Simulation summary

| Crystal | Space group | Theory | Result |
|---|---|---|---|
| InBa3Ge | Fmmm | r2SCAN meta-GGA | resistivity times mean free path along worst axis 59.9 ×10⁻¹⁶ Ω m²; spin polarisation of current 12 % |
| BiPtLa3 | Cmcm | r2SCAN+rVV10 | resistivity times mean free path along worst axis 30.5 ×10⁻¹⁶ Ω m²; spin polarisation of current -8 % |
| NiNbTeSe | Pmna | r2SCAN+rVV10 | resistivity times mean free path along worst axis 75.2 ×10⁻¹⁶ Ω m² |
| Sn2RuSc6 | P-62m | r2SCAN meta-GGA | resistivity times mean free path along worst axis 78.7 ×10⁻¹⁶ Ω m²; spin polarisation of current -7 % |
| Zn2NiSr | R-3m | r2SCAN meta-GGA | resistivity times mean free path along worst axis 36.4 ×10⁻¹⁶ Ω m² |
| Cu3NiSr2Sb4 | P-4m2 | r2SCAN meta-GGA | resistivity times mean free path along worst axis 34.9 ×10⁻¹⁶ Ω m² |
| Au2CaSi | Cmcm | r2SCAN meta-GGA | resistivity times mean free path along worst axis 14.7 ×10⁻¹⁶ Ω m² |
| RhCo2Fe8 | C2/m | r2SCAN meta-GGA | resistivity times mean free path along worst axis 13.8 ×10⁻¹⁶ Ω m²; spin polarisation of current 69 % |
| LaBa5O6 | C2/m | r2SCAN meta-GGA | resistivity times mean free path along worst axis 46.3 ×10⁻¹⁶ Ω m² |
| SnAl3Sr2 | R-3m | r2SCAN meta-GGA | resistivity times mean free path along worst axis 17.9 ×10⁻¹⁶ Ω m² |
| Sn2CoZr6 | P-62m | r2SCAN meta-GGA | resistivity times mean free path along worst axis 35.9 ×10⁻¹⁶ Ω m² |
| Pt2Ni9Fe | P4/mmm | r2SCAN meta-GGA | resistivity times mean free path along worst axis 10.8 ×10⁻¹⁶ Ω m²; spin polarisation of current 56 % |
| Al9Co3Y2 | C2/c | r2SCAN meta-GGA | resistivity times mean free path along worst axis 37.9 ×10⁻¹⁶ Ω m² |
| Lu3Ni8Al | P63/mmc | r2SCAN meta-GGA | resistivity times mean free path along worst axis 24.4 ×10⁻¹⁶ Ω m² |
| Cu3Mg5 | P4/mmm | r2SCAN meta-GGA | resistivity times mean free path along worst axis 12.7 ×10⁻¹⁶ Ω m² |
| FeMgSc3 | Pmma | r2SCAN meta-GGA | resistivity times mean free path along worst axis 30.4 ×10⁻¹⁶ Ω m² |
| Al2Cu2Pd2ZrHf | P-4m2 | r2SCAN meta-GGA | resistivity times mean free path along worst axis 16.8 ×10⁻¹⁶ Ω m² |
| InIrLa3 | Cmmm | r2SCAN meta-GGA | resistivity times mean free path along worst axis 55.6 ×10⁻¹⁶ Ω m² |
| AlNiSrSi2 | I-4m2 | r2SCAN meta-GGA | resistivity times mean free path along worst axis 28.2 ×10⁻¹⁶ Ω m² |
| ZnY6Sb2 | P-62m | r2SCAN+rVV10 | resistivity times mean free path along worst axis 105 ×10⁻¹⁶ Ω m²; spin polarisation of current 79 % |
| Ni3Sc2Ge5 | Cmc2_1 | r2SCAN meta-GGA | resistivity times mean free path along worst axis 76.8 ×10⁻¹⁶ Ω m² |
| PtTeSe | P3m1 | r2SCAN+rVV10 | resistivity times mean free path along worst axis 28.2 ×10⁻¹⁶ Ω m² |
| Zn2PdSr | R3m | r2SCAN meta-GGA | resistivity times mean free path along worst axis 27.4 ×10⁻¹⁶ Ω m² |
| Ga2ZnRh4Co | P4/mmm | r2SCAN meta-GGA | resistivity times mean free path along worst axis 21.7 ×10⁻¹⁶ Ω m²; spin polarisation of current 48 % |
| ordered CaGa3.5Al0.5 | P-4m2 | r2SCAN meta-GGA | resistivity times mean free path along worst axis 54.8 ×10⁻¹⁶ Ω m² |
| Fe2TaZr | P4/mmm | r2SCAN meta-GGA | resistivity times mean free path along worst axis 14.5 ×10⁻¹⁶ Ω m² |
| SnIn2Pd2 | Pmmn | r2SCAN meta-GGA | resistivity times mean free path along worst axis 22.3 ×10⁻¹⁶ Ω m² |
| MnPuGe | P6_3/mmc | r2SCAN meta-GGA | resistivity times mean free path along worst axis 41.6 ×10⁻¹⁶ Ω m²; spin polarisation of current -89 % |
| VCoNaSe3 | P2_1/m | r2SCAN meta-GGA | resistivity times mean free path along worst axis 532 ×10⁻¹⁶ Ω m²; spin polarisation of current 60 % |
| GaZnLa4N | Cmcm | r2SCAN meta-GGA | resistivity times mean free path along worst axis 95.2 ×10⁻¹⁶ Ω m² |
| Pd2GeSb | P2_1/c | r2SCAN meta-GGA | resistivity times mean free path along worst axis 19.7 ×10⁻¹⁶ Ω m² |
| Pd5FeP | P4/mmm | r2SCAN meta-GGA | resistivity times mean free path along worst axis 48.4 ×10⁻¹⁶ Ω m² |